Computed values

Al-site Mn in the Σ5 (210)/[001] symmetric tilt GB of RuAl with the CsCl structure, solute concentration per unit boundary area: 0.84 nm⁻²
functional: LDA + Landauer transport
remark: the same calculation in r2SCAN missed its lab check on pure metals' clean boundaries; what a magnetic solute adds depends strongly on the functional; may not be converged
additional specific resistance due to the solute: 0.080 fΩ m²
resistance-area product: 1.76 fΩ m²
R̄: 70.2 %
areal Landauer conductance: 0.3989 ×10¹⁵ S/m²

Mn at the Σ17 (530)[001] symmetric tilt grain boundary in bcc Mo, substituting for Mo, 1.15 solute atoms per nm²
functional: LDA + Landauer transport
remark: the same calculation in r2SCAN missed its lab check on pure metals' clean boundaries; what a magnetic solute adds depends strongly on the functional; the functionals differ on the solute's moment; may not be converged; its magnetic state is unsure
additional specific resistance due to the solute: -0.021 fΩ m²
resistance-area product: 0.773 fΩ m²
R̄: 49.2 %
areal Landauer conductance: 0.6363 ×10¹⁵ S/m²

symmetric Σ7 (321)[-111] tilt grain boundary in NiAl (CsCl structure) decorated with Mn on Al sites, solute concentration per unit boundary area: 3.26 nm⁻²
functional: PBEsol + Landauer transport
remark: the same calculation in r2SCAN missed its lab check on pure metals' clean boundaries; the functionals differ widely on the added resistance; what a magnetic solute adds depends strongly on the functional; may not be converged
additional specific resistance due to the solute: 0.075 fΩ m²
resistance-area product: 0.784 fΩ m²
R̄: 45.2 %
areal Landauer conductance: 0.5758 ×10¹⁵ S/m²

Ru at the Σ9 (114)[1-10] symmetric tilt grain boundary in bcc W, substituting for W, 4.69 solute atoms per nm²
functional: PBEsol + Landauer transport
remark: the same calculation in r2SCAN missed its lab check on pure metals' clean boundaries; the functionals differ widely on the added resistance; may not be converged
additional specific resistance due to the solute: 0.020 fΩ m²
resistance-area product: 1.24 fΩ m²
R̄: 54.2 %
areal Landauer conductance: 0.4358 ×10¹⁵ S/m²

N at the Σ5 (001) twist grain boundary in fcc Rh, interstitial, 2.77 solute atoms per nm²
functional: r2SCAN + Landauer transport
remark: this method missed its lab check on pure metals' clean boundaries; may not be converged
additional specific resistance due to the solute: 0.010 fΩ m²
resistance-area product: 0.409 fΩ m²

Al substituting for Si at the (131) twin boundary in C54 TiSi2, 2.74 solute atoms nm⁻², cell setting with a shortest and c longest
functional: PBEsol + Landauer transport
remark: the same calculation in r2SCAN missed its lab check on pure metals' clean boundaries; may not be converged
additional specific resistance due to the solute: -0.36 fΩ m²
resistance-area product: 1.56 fΩ m²
R̄: 49.3 %
areal Landauer conductance: 0.3158 ×10¹⁵ S/m²

fcc Cu Σ13 (510)[001] symmetric tilt GB with P at the boundary, substitutional at Cu site, 3.07 solute atoms/nm²
functional: r2SCAN + Landauer transport
remark: this method missed its lab check on pure metals' clean boundaries; may not be converged
additional specific resistance due to the solute: 0.239 fΩ m²
resistance-area product: 0.351 fΩ m²
R̄: 28.4 %
areal Landauer conductance: 0.8086 ×10¹⁵ S/m²

Al at the Σ7 (0001) twist grain boundary in hcp Ru, substituting for Ru, 0.75 solute atoms per nm²
functional: PBEsol + Landauer transport
remark: the same calculation in r2SCAN missed its lab check on pure metals' clean boundaries; may not be converged
additional specific resistance due to the solute: 0.046 fΩ m²
resistance-area product: 0.671 fΩ m²
R̄: 53.0 %
areal Landauer conductance: 0.7886 ×10¹⁵ S/m²